First-principles data

We ran PBEsol on ZrMo2B4 (space group Immm) and found that its Debye temperature from elastic wave velocities is 798.2 K.
We ran PBEsol on Ba2SrGe6 (space group Immm) and found that its Debye temperature from elastic wave velocities is 177.3 K.
When SrAg2TeS (space group Cmcm) is calculated with PET-MAD-S 1.6+D3(BJ) (machine-learned potential), the Debye temperature from elastic wave velocities is 178.2 K.
When HfMoN2 (space group Pnma) is calculated with PBEsol, the Debye temperature from elastic wave velocities is 579.1 K.
We ran r²SCAN on VMoFe2 (space group P4/mmm) and found that its Debye temperature from elastic wave velocities is 540.8 K.
We ran PBEsol on BaLaCuS3 (space group P2_1/m) and found that its Debye temperature from elastic wave velocities is 278.6 K.
We ran HSE06 on Co2WGe2 (space group Fmmm) and found that its Debye temperature from elastic wave velocities is 335.4 K.
We ran PBEsol on Sc2SiTe (space group R-3m) and found that its Debye temperature from elastic wave velocities is 349.0 K.
We ran PBEsol on Y2GaTe (space group R-3m) and found that its Debye temperature from elastic wave velocities is 253.4 K.
When BeZn4S3Te2 (space group R3m) is calculated with PBEsol, the Debye temperature from elastic wave velocities is 296.7 K.
When Fr5AuBr4 (space group I4/mmm) is calculated with PBEsol, the Debye temperature from elastic wave velocities is 88.05 K.
We ran r²SCAN on CuAlSeS (space group Cc) and found that its Debye temperature from elastic wave velocities is 352.8 K.
When BaAgF6 (space group C2/m) is calculated with PBEsol, the Debye temperature from elastic wave velocities is 249.5 K.
When PtPdGe2 (space group Pmn21) is calculated with PET-OMAD-S (machine-learned potential), the Debye temperature from elastic wave velocities is 284.0 K.
When Cd4SeS3 (space group Amm2) is calculated with MACE-MPA-0 (machine-learned potential), the Debye temperature from elastic wave velocities is 180.4 K.
When Ni6Cu4AlGa (space group C2/m) is calculated with SevenNet-l3i5 (machine-learned potential), the Debye temperature from elastic wave velocities is 294.9 K.
We ran PBEsol on ScHf3Pt2 (space group Pmc2_1) and found that its Debye temperature from elastic wave velocities is 231.4 K.
We ran PBEsol on Ca2Al3 (space group Fdd2) and found that its Debye temperature from elastic wave velocities is 411.8 K.
We ran PBEsol on Ca3Hf2TaN6 (space group C2/m) and found that its Debye temperature from elastic wave velocities is 596.6 K.
When RbLiBr2 (space group Immm) is calculated with PBEsol, the Debye temperature from elastic wave velocities is 135.8 K.
We ran PBEsol on Rb2CuAuCl6 (space group I4/mmm) and found that its Debye temperature from elastic wave velocities is 152.7 K.
We ran PBEsol on Cs2PdAuO4 (space group Amm2) and found that its Debye temperature from elastic wave velocities is 163.0 K.
When Ba2Sr2Se3Te (space group Pmmm) is calculated with PBEsol, the Debye temperature from elastic wave velocities is 222.1 K.
We ran MACE-MPA-0 (machine-learned potential) on Fe3Co2Ni5 (space group P2/m) and found that its Debye temperature from elastic wave velocities is 505.2 K.
When In4Te3S (space group Pm) is calculated with PBEsol, the Debye temperature from elastic wave velocities is 183.7 K.
When La2C2N4ClF (space group Pm) is calculated with PET-MAD-S 1.6 (machine-learned potential), the Debye temperature from elastic wave velocities is 362.1 K.
When Mg2CuAl (space group P4mm) is calculated with PBEsol, the Debye temperature from elastic wave velocities is 367.9 K.
When LaZnIn (space group C2/m) is calculated with PBEsol, the Debye temperature from elastic wave velocities is 254.0 K.
We ran MACE-MPA-0 (machine-learned potential) on Mg2AgPd3Al4 (space group P1) and found that its Debye temperature from elastic wave velocities is 286.7 K.
When CsIF (space group I4/mmm) is calculated with PBEsol+D3, the Debye temperature from elastic wave velocities is 120.4 K.
When TiTaNbRh (space group P4mm) is calculated with PBEsol, the Debye temperature from elastic wave velocities is 335.1 K.
When Ti5In (space group Amm2) is calculated with PBEsol, the Debye temperature from elastic wave velocities is 285.9 K.